Calculated properties

## Ba7Ga32SnO56 (C2)
r2SCAN meta-GGA results
enthalpy of formation: -2.2 eV atom⁻¹

## Ba6La2Ga4O15 (Cc)
r2SCAN meta-GGA results
enthalpy of formation: -2.8 eV atom⁻¹